Task: estimate the HSE06 result for a defect pair of an oxygen self-interstitial and a zirconium-for-indium substitution in bixbyite indium oxide (No. 206) (charge 0, spin 1/2, on the In site with 6 O at a mean 2.19 Å, about C1 symmetry, nucleus: In with 6 O at 2.12 to 2.27 Å, 2.59 Å from the atom with the most spin) (remark: this charge is never the stable one; the isotropic part lacks core polarization).
Answer: A_iso(¹¹⁵In) -82.3 MHz and axial hyperfine parameter b for indium-115 (with A∥ = a + 2b) 2.62 MHz

Task: estimate the HSE06 result for indium on the phosphorus site in indium phosphide (InP) (charge +2, spin 1, about C3v symmetry, nucleus: In with 4 In at 2.85 to 3.34 Å, part of the defect and with the most spin) (remark: the ground state is unsure; the isotropic part lacks core polarization).
Answer: A_iso(¹¹⁵In) -284 MHz and axial hyperfine parameter b for indium-115 (with A∥ = a + 2b) -83.8 MHz